DFT results

1. anosovite-type tritantalum pentanitride, Mo interstitial: r²SCAN with HSE06 band edges (remark: a lower state may be missing; less sure for a partly filled d or f shell; an unsure finite-size correction; a charge may not be stable) transition level ε(+6/+5) measured from the VBM 0.78 eV, transition level ε(+6/+5) measured down from the CBM 1.49 eV, transition level ε(+5/+4) measured from the VBM 0.80 eV, transition level ε(+5/+4) measured down from the CBM 1.47 eV
2. SiH3OC(CH3)(CHC(CH3)(O)) adsorbed on Ir(111): r²SCAN+rVV10//rev-vdW-DF2 (remark: the same calculation in rev-vdW-DF2 missed its lab check on binding energies; a lower, chelated state may have been missed) harmonic ΔG_ads at 200 °C, 10 Pa -0.59 eV, harmonic ΔG_ads at 300 °C, 10 Pa -0.29 eV, harmonic ΔG_ads at 400 °C, 10 Pa 0.00 eV
3. amorphous CaMgSi2O6 network, reaction Si-O + H2O → Si-OH + H-O of one molecule with one Si-O bond, at one 1.59 Å bond picked as typical, with the attacked Si bonded to 4 O, and the leaving O to 1 Si and 2 Ca at angles of 129° and 130° to the bond, in the product: r²SCAN+rVV10 (remark: a learned potential made the glass; other bonds change too; the attacked bond doesn't fully break) Bader charge on Si at the site of attack 3.25 e, partial charge (Bader) on the leaving O -1.47 e, partial charge (Bader) on the molecule's O -1.48 e, net atomic charge of the transferred H from Bader analysis 0.63 e
4. WF4 adspecies on the Si termination of tetragonal WSi2(112): detailed balance with unit sticking on optB88-vdW//rev-vdW-DF2 (remark: the same calculation in rev-vdW-DF2 missed its lab check on binding energies; some starts fell apart, so it may be short-lived) log10 of the thermal desorption rate constant k_des in s⁻¹ at 200 °C -9.7, log10 of the thermal desorption rate constant k_des in s⁻¹ at 300 °C -5.1, log10 of the thermal desorption rate constant k_des in s⁻¹ at 400 °C -1.8